Calculated properties

Formula & Functional & Remark & n-SBH [eV] & p-SBH [eV] \\
\hline
Im-3m Fe(110) on Pm-3m K3AuO(110) & r2SCAN+rVV10 with HSE06 band edges & this method failed a lab check: a barrier's change between two metals on one substrate & 0.79 & 0.62 \\